Computed values

MACE-MPA-0+D3(BJ) (machine-learned potential) run on magnesium tin nitride (space group P3m1), ε_biax = -3% in the (0001) plane, all other strains zero finished: E_strained − E_unstrained = 27.31 meV per atom, average in-plane stress (tensile positive) = -11.20 GPa
HSE06@PBE run on diamond-structure silicon, pressure: 8 GPa finished: calculated E_g (direct) = 3.324 eV [experiment: Si (Fd-3m) at ambient pressure: smallest direct gap = 3.4 eV (300 K)]
r2SCAN meta-GGA run on B2 TaRu (space group Pm-3m) finished: mean density of states in a window of roughly ±0.2 eV centred on E_F = 1.392 states/eV per atom, average electron speed at the Fermi level = 3.471 10⁵ m/s
CHGNet 0.3.0 (machine-learned potential) run on In3Al2N2P3 (space group R3m), pressure: 2.5 GPa (remark: doubtful: it relaxed to a cell whose proportions differ from the given one's by over 8%) finished: V/N = 18.5 Å³/atom
HSE06@PBE run on hafnium carbide (space group P63mc) finished: calculated E_g = 1.29 eV
r2SCAN meta-GGA run on Sr2OBr2 (space group Cmmm) finished: V/N = 26.7 Å³/atom
PBE+SOC run on TiSi2O6 (space group C2) finished: calculated E_g (direct) = 4.324 eV
DFT (PBE) run on TiGeSi (space group C2/c), uniaxial strain ∥ [100]: +1% finished: V/N = 15.3 Å³/atom
r2SCAN meta-GGA run on ordered Sn0.2Si0.3Ge0.5 (space group Imm2) finished: hole effective mass (harmonic mean over directions) = 0.097 m0
SevenNet-l3i5 (machine-learned potential) run on Cu2WO4 (space group Fd-3m) (remark: doubtful: the cell is unstable against strain in DFT) finished: C11 = 70.98 GPa, C12 = 126.2 GPa, C44 = -38.15 GPa
DFT (PBEsol) run on ordered Hg0.5Zn0.5S0.375Te0.625 (space group P3m1), ε = +3.6% along [1-100], all other strain components zero finished: E_strained − E_unstrained = 6.549 meV per atom, uniaxial stress σ (positive in tension) = 2.073 GPa
DFT-LDA run on Cd2SSe (space group R3m) finished: hole effective mass (harmonic mean over directions) = 0.151 m0